DFT results

Q: What does r2SCAN+U give for Sr4Ti4O11 [Pmm2]?
A: The Sr-4d N(EF) per eV per Sr atom is 0.053, the Ti-3d N(EF) per eV per Ti atom is 0.84 and the O-2p N(EF) per eV per O atom is 0.026.